Simulation summary

* reaction Rh(EtCp)* → Rh(cyclo[C(CHCH3)CHCHCHCH])* + H* on Rh(111) precovered with 4.0 N per nm², 1.01 nm² cell: rev-vdW-DF2 length of the breaking C-H bond in the transition state 1.58 Å, absolute value of the transition-state imaginary frequency, frozen slab 816 cm⁻¹, net Bader charge of the adsorbate at the transition state 0.48 e, zero-point energy contribution to the forward activation barrier -0.19 eV
* the reaction cyclo[C(CH(CH3)2)CHCHC(CH3)(O)CHCH]* + O* → cyclo[C(CH(CH3)2)CHCC(CH3)(O)CHCH]* + OH* on Ru(10-15): rev-vdW-DF2 (remark: a much lower path may exist) length of the breaking C-H bond in the transition state 1.38 Å, H-O separation at the saddle point for the nascent bond 1.35 Å, absolute value of the transition-state imaginary frequency, frozen slab 1441 cm⁻¹, net Bader charge of the adsorbate at the transition state -1.70 e, zero-point energy contribution to the forward activation barrier -0.16 eV
* reaction Ir(EtCp)* + O* → Ir(cyclo[C(CHCH3)CHCHCHCH])* + OH* on Ir(211): rev-vdW-DF2 length of the breaking C-H bond in the transition state 1.50 Å, H-O separation at the saddle point for the nascent bond 1.12 Å, absolute value of the transition-state imaginary frequency, frozen slab 781 cm⁻¹, net Bader charge of the adsorbate at the transition state -0.29 e, zero-point energy contribution to the forward activation barrier -0.12 eV
* step in which adsorbed Pt(CH₃) and adsorbed O react to give adsorbed Pt(CH₂) and adsorbed OH on Pt(111): rev-vdW-DF2 length of the breaking C-H bond in the transition state 1.31 Å, H-O separation at the saddle point for the nascent bond 1.50 Å, absolute value of the transition-state imaginary frequency, frozen slab 1001 cm⁻¹, net Bader charge of the adsorbate at the transition state -0.54 e, zero-point energy contribution to the forward activation barrier -0.14 eV
* CH₂CHCCH_ads → CHCHCCH_ads + H_ads on aluminum-terminated theta-phase CuAl₂(001): rev-vdW-DF2 length of the breaking C-H bond in the transition state 1.73 Å, absolute value of the transition-state imaginary frequency, frozen slab 689 cm⁻¹, net Bader charge of the adsorbate at the transition state -3.00 e, zero-point energy contribution to the forward activation barrier -0.16 eV
* C₂H₅* → CH₃CH* + H* on Co/Si-terminated CoSi(100): rev-vdW-DF2 length of the breaking C-H bond in the transition state 1.83 Å, absolute value of the transition-state imaginary frequency, frozen slab 418 cm⁻¹, net Bader charge of the adsorbate at the transition state -0.83 e, zero-point energy contribution to the forward activation barrier -0.12 eV
* decomposition of surface-bound HCOO to surface-bound CO₂ and hydrogen adatom on Ni(111): rev-vdW-DF2 length of the breaking C-H bond in the transition state 1.56 Å, absolute value of the transition-state imaginary frequency, frozen slab 696 cm⁻¹, net Bader charge of the adsorbate at the transition state -0.78 e, zero-point energy contribution to the forward activation barrier -0.18 eV
* decomposition step of surface-bound cyclic C(CH₂CH₃)CH₂CH₂CH₂CH₂ to cyclic C(CH₂CH₃)CH₂CH₂CH₂CH plus adsorbed H on Al/Ir-terminated IrAl(110): rev-vdW-DF2 length of the breaking C-H bond in the transition state 1.56 Å, absolute value of the transition-state imaginary frequency, frozen slab 772 cm⁻¹, net Bader charge of the adsorbate at the transition state -0.23 e, zero-point energy contribution to the forward activation barrier -0.11 eV
* the reaction Mo(PhEt)2* + O* → Mo(cyclo[C(CHCH3)CHCHCHCHCH])(PhEt)* + OH* on Mo(110), PhEt: ethylbenzene: rev-vdW-DF2 length of the breaking C-H bond in the transition state 1.47 Å, H-O separation at the saddle point for the nascent bond 1.20 Å, absolute value of the transition-state imaginary frequency, frozen slab 1217 cm⁻¹, net Bader charge of the adsorbate at the transition state -1.60 e, zero-point energy contribution to the forward activation barrier -0.13 eV
* the reaction Cu(C2H5)* → Cu(C2H4)* + H* on Cu(111): rev-vdW-DF2 (remark: the barrier may be too low, as DFT didn't follow the whole path) length of the breaking C-H bond in the transition state 1.48 Å, absolute value of the transition-state imaginary frequency, frozen slab 1023 cm⁻¹, net Bader charge of the adsorbate at the transition state 0.08 e, zero-point energy contribution to the forward activation barrier -0.15 eV
* reaction Ni(dmap)* → Ni(CH3N(CH3)CH2C(CH3)O)* + H* on Ni/Si-terminated NiSi(111), dmap: 1-dimethylamino-2-propoxide: rev-vdW-DF2 (remark: the barrier may be too low, as DFT didn't follow the whole path) length of the breaking C-H bond in the transition state 1.95 Å, absolute value of the transition-state imaginary frequency, frozen slab 356 cm⁻¹, net Bader charge of the adsorbate at the transition state -1.05 e, zero-point energy contribution to the forward activation barrier -0.19 eV
* elementary step CH₃CH₂CH₂C* → CH₃CH₂CHC* + H* over the silicon-terminated (021) facet of C49-phase TiSi₂ (axis convention a < c < b): rev-vdW-DF2 length of the breaking C-H bond in the transition state 1.45 Å, absolute value of the transition-state imaginary frequency, frozen slab 785 cm⁻¹, net Bader charge of the adsorbate at the transition state -1.45 e, zero-point energy contribution to the forward activation barrier -0.16 eV
* C₂H₆(ads) → C₂H₅(ads) + H(ads) on Si-terminated CoSi₂(111): rev-vdW-DF2 length of the breaking C-H bond in the transition state 1.46 Å, absolute value of the transition-state imaginary frequency, frozen slab 1222 cm⁻¹, net Bader charge of the adsorbate at the transition state -0.28 e, zero-point energy contribution to the forward activation barrier -0.15 eV
* reaction CH* → C* + H* on Si-terminated tetragonal WSi2(112): rev-vdW-DF2 length of the breaking C-H bond in the transition state 1.84 Å, absolute value of the transition-state imaginary frequency, frozen slab 773 cm⁻¹, net Bader charge of the adsorbate at the transition state -2.14 e, zero-point energy contribution to the forward activation barrier -0.17 eV
* CH₂CHCCH* → CH₂CHCC* + H* on Al/Rh-terminated RhAl(110): rev-vdW-DF2 length of the breaking C-H bond in the transition state 1.56 Å, absolute value of the transition-state imaginary frequency, frozen slab 849 cm⁻¹, net Bader charge of the adsorbate at the transition state -0.67 e, zero-point energy contribution to the forward activation barrier -0.15 eV
* reaction Ti(C2H5)CpCl2* → Ti(C2H4)CpCl2* + H* on Al-terminated γ-TiAl(110): rev-vdW-DF2 (remark: the barrier may be too low, as DFT didn't follow the whole path; the barrier may be far too high, as the path may not begin at the reactant's lowest pose) length of the breaking C-H bond in the transition state 1.75 Å, absolute value of the transition-state imaginary frequency, frozen slab 733 cm⁻¹, net Bader charge of the adsorbate at the transition state -1.08 e, zero-point energy contribution to the forward activation barrier -0.07 eV
* the reaction dmap* → CH3N(CH3)CH2C(CH3)O* + H* on Al/Ni-terminated NiAl(110), dmap: 1-dimethylamino-2-propoxide: rev-vdW-DF2 length of the breaking C-H bond in the transition state 1.73 Å, absolute value of the transition-state imaginary frequency, frozen slab 778 cm⁻¹, net Bader charge of the adsorbate at the transition state -1.13 e, zero-point energy contribution to the forward activation barrier -0.19 eV
* H transfer from adsorbed cyclo[C(CH₂)CHCHCHCH] to the Si-terminated PtSi(011) surface (indexed with b < a < c) to form adsorbed cyclo[C(CH)CHCHCHCH]: rev-vdW-DF2 length of the breaking C-H bond in the transition state 1.79 Å, absolute value of the transition-state imaginary frequency, frozen slab 895 cm⁻¹, net Bader charge of the adsorbate at the transition state -1.18 e, zero-point energy contribution to the forward activation barrier -0.22 eV
* CH₂CHCH* → CHCHCH* + H* on Hf/N-terminated HfN(100): rev-vdW-DF2 (remark: the program warned about an electronic state) length of the breaking C-H bond in the transition state 1.73 Å, absolute value of the transition-state imaginary frequency, frozen slab 837 cm⁻¹, net Bader charge of the adsorbate at the transition state -1.71 e, zero-point energy contribution to the forward activation barrier -0.15 eV
* CpH(ads) → Cp(ads) + H(ads) on Si-terminated TaSi₂(10-12): rev-vdW-DF2 (remark: a much lower path may exist) length of the breaking C-H bond in the transition state 1.43 Å, absolute value of the transition-state imaginary frequency, frozen slab 746 cm⁻¹, net Bader charge of the adsorbate at the transition state -0.74 e, zero-point energy contribution to the forward activation barrier -0.16 eV
* the reaction CH3NH2* → CH2NH2* + H* on Al/Sc-terminated Al3Sc(111): rev-vdW-DF2 length of the breaking C-H bond in the transition state 1.84 Å, absolute value of the transition-state imaginary frequency, frozen slab 286 cm⁻¹, net Bader charge of the adsorbate at the transition state -0.74 e, zero-point energy contribution to the forward activation barrier -0.22 eV
* the reaction Ni(CH2CHCH2)(Cp)* → Ni(cyclo[CCHCHCHCH])(CH2CHCH2)* + H* on Ni-terminated δ-Ni2Si(100) (axes b < a < c): rev-vdW-DF2 (remark: close to its periodic image, so may depend on the cell's size; the barrier may be too low, as DFT didn't follow the whole path) length of the breaking C-H bond in the transition state 1.90 Å, absolute value of the transition-state imaginary frequency, frozen slab 445 cm⁻¹, net Bader charge of the adsorbate at the transition state -0.73 e, zero-point energy contribution to the forward activation barrier -0.16 eV
* TiSi(210) surface reaction CH₂NH* → CHNH* + H* (Si-terminated slab, cell edges b < c < a): rev-vdW-DF2 length of the breaking C-H bond in the transition state 1.60 Å, absolute value of the transition-state imaginary frequency, frozen slab 938 cm⁻¹, net Bader charge of the adsorbate at the transition state -1.39 e, zero-point energy contribution to the forward activation barrier -0.14 eV
* C₂H₂(ads) → CHC(ads) + H(ads) on Si-terminated NbSi₂(10-12): rev-vdW-DF2 length of the breaking C-H bond in the transition state 1.50 Å, absolute value of the transition-state imaginary frequency, frozen slab 955 cm⁻¹, net Bader charge of the adsorbate at the transition state -2.10 e, zero-point energy contribution to the forward activation barrier -0.16 eV